| crystal | space group | theory | remark | result |
|---|---|---|---|---|
| CsRbFeBr4 | P-1 | r2SCAN+U+rVV10 | - | nearest neighbours (Fe–Br) 2.43 Å; nearest neighbours (Rb–Br) 3.42 Å; nearest neighbours (Cs–Br) 3.59 Å |
| Rh₃Pt₂Cu | C2/m | DFT (r2SCAN) | - | states at the Fermi level per eV per atom of its element (Rh 4d) 1.43; states at the Fermi level per eV per atom of its element (Pt 5d) 0.95; states at the Fermi level per eV per atom of its element (Cu 3d) 0.38 |
| Sc₄Rh₅Cu | P4/mmm | DFT (r2SCAN) | - | theoretical band gap 0.00 eV |
| La₃IrSn₃Ge₂ | P-62m | DFT (r2SCAN) | - | theoretical band gap with spin-orbit coupling 0.00 eV |
| C4H14N2O10Te2V2 | P21/c | r2SCAN+U+rVV10 | - | electrons per atom (filled shells, Te 5p) 1.8; band centre from the valence band top (filled shells, Te 5p) -4.11 eV |
| Hf₂N₂Te | P-3m1 | hybrid DFT (HSE06) | - | theoretical band gap 0.00 eV |
| Sr₄AlSn₈ | Pmm2 | DFT (r2SCAN) | - | nearest neighbours (Al–Sn) 2.66 Å; nearest neighbours (Sn–Sn) 2.83 Å; nearest neighbours (Sr–Sn) 3.42 Å |
| C₂₀H₁₄N₄O₄ | P-1 | r2SCAN+rVV10 | - | mean Bader charge (C) 0.12 e; mean Bader charge (H) 0.10 e; mean Bader charge (O) -0.50 e; mean Bader charge (N) -0.47 e |
| BaHgGeSe₄ | Ama2 | r2SCAN+rVV10 | - | mean Bader basin volume (Ba) 27.8 Å³; mean Bader basin volume (Hg) 26.0 Å³; mean Bader basin volume (Ge) 15.2 Å³; mean Bader basin volume (Se) 34.3 Å³ |
| Ni₄Rh₂Pt₃ | C2/m | DFT (r2SCAN) | - | magnetisation 0.65 T; spin polarisation at Fermi level -60 % |
| SrAu2Ge2 | P4/nmm | DFT (r2SCAN) | - | reflectance (450 nm) 46 %; reflectance (550 nm) 48 %; reflectance (633 nm) 57 %; reflectance (650 nm) 59 % |
| Sr₂RhIr | Amm2 | DFT (r2SCAN) | - | interband ε2 (0.5 eV) 18; interband ε2 (0.75 eV) 12; interband ε2 (1 eV) 10; interband ε2 (1.25 eV) 12; interband ε2 (1.5 eV) 12; interband ε2 (2 eV) 18 |
| Ni6AuZn5 | P2/m | DFT (r2SCAN) | - | permittivity at 633 nm (ε1) -7.4; permittivity at 633 nm (ε2) 15 |
| NiRh4Zn | C2/m | DFT (r2SCAN) | - | magnetic moment 0.36 μB per atom |
| NaLiIn₂Cl₄ | P1 | r2SCAN+rVV10 | - | nearest neighbours (Li–Cl) 2.36 Å; nearest neighbours (Na–Cl) 2.63 Å; nearest neighbours (In–Cl) 2.78 Å |
| K₂RhOs₃O₁₂ | R-3m | hybrid DFT (HSE06) | - | theoretical least direct gap 0.16 eV |
| TaAu3Po4 | P-43m | r2SCAN+rVV10 | - | mean Bader basin volume (Ta) 17.8 Å³; mean Bader basin volume (Au) 28.1 Å³; mean Bader basin volume (Po) 37.3 Å³ |
| AcZnSnH | P3m1 | hybrid DFT (HSE06) | - | theoretical least direct gap 1.17 eV; theoretical band gap with spin-orbit coupling 0.50 eV; theoretical least direct gap with spin-orbit coupling 0.97 eV |
| La₅Al₂Te₂ | Cmce | r2SCAN+rVV10 | - | shear modulus 22.5 GPa; Young's modulus 58.7 GPa; Poisson ratio 0.31; density 5.79 g/cm³; hydrostatic bulk modulus 50.3 GPa; universal anisotropy index 0.43 |
| KNa₃Al₄Se₆ | C2/m | r2SCAN+rVV10 | - | mean Bader basin volume (K) 21.5 Å³; mean Bader basin volume (Na) 9.6 Å³; mean Bader basin volume (Al) 9.5 Å³; mean Bader basin volume (Se) 40.7 Å³ |
| Au₅Zn₄Ge | P4/mmm | DFT (r2SCAN) | - | density 13.6 g/cm³ |
| Hg₂NiPoO₆ | R-3 | r2SCAN+U | - | states at Fermi level with spin-orbit coupling 0.02 per eV per atom |
| BiZr₂Se₆ | C2/m | r2SCAN+rVV10 | metallic, and in good metals electrons carry most of the heat | bulk over shear modulus 2.74; longitudinal sound speed 2.98 km/s; transverse sound speed 1.47 km/s; mean sound speed 1.65 km/s; Debye temperature 164 K; minimum lattice thermal conductivity 0.37 W/(m K) |
| ScFeRhIr | F-43m | DFT (r2SCAN) | - | interband ε2 (3 eV) 15; interband ε2 (5 eV) 12 |